First-principles data

formula	space group	system	functional	remark	result
HfO<sub>2</sub>	Pca2<sub>1</sub>	Sr–N defect pair (SrHf–NO), charge 0, at a 3-fold site of O, C1 symmetry	DFT-r2SCAN	-	bond length N-O (at the defect) 1.398 Å; net spin moment 1 μB
corundum (Al<sub>2</sub>O<sub>3</sub>)	-	N at an interstitial site (N<sub>i</sub>), charge 0, C1 symmetry	PBEsol at r²SCAN's lattice	-	bond length N-O (at the defect) 1.334 Å
ordered Hf<sub>0.5</sub>Zr<sub>0.5</sub>O<sub>2</sub>	Pc	N replacing O (NO), polar orthorhombic phase, Hf and Zr in alternate (001) planes, charge +1, at a 3-fold site of O, C1 symmetry	DFT-r2SCAN	-	bond length N-O (at the defect) 1.544 Å; net spin moment 0 μB
Ir(111) surface with a 1/4 ML (2×2) oxygen overlayer in fcc hollow sites	-	N atom (bonded to O, and to Ir of the surface) of intact adsorbed NO, coverage 0.98 per nm²	r²SCAN+rVV10	-	bond length N-O 1.15 Å; bond length N-Ir (to the surface) 1.76 Å; height above the adsorbate-free surface's top heavy atom 0.7 Å
bixbyite In<sub>2</sub>O<sub>3</sub>	-	Zn–N defect pair (ZnIn–NO), charge +1, C1 symmetry	DFT-r2SCAN	-	bond length N-O (at the defect) 1.391 Å; net spin moment 1 μB
Mo(110), with half a layer of O in threefold hollows (2×1)	-	N atom (bonded to O, and to 3 Mo of the surface) of intact adsorbed NO, coverage 0.89 per nm²	r²SCAN+rVV10	a bond of the surface opens	bond length N-O 1.36 Å; shortest bond length N-Mo (to the surface) 2.00 Å; longest bond length N-Mo (to the surface) 2.14 Å; height above the adsorbate-free surface's top heavy atom 0.1 Å
InGaZnO4	P2/m	interstitial N, Ga and Zn ordered in rows, charge 0, C1 but nearly Cs symmetry	PBEsol at r²SCAN's lattice	-	bond length N-O (at the defect) 1.339 Å
α-quartz SiO<sub>2</sub>	P3<sub>2</sub>21	N–Mg defect pair (NO–MgSi), charge +2, C1 symmetry	HSE06 at r²SCAN's lattice	-	bond length N-O (the shortest at the defect) 1.300 Å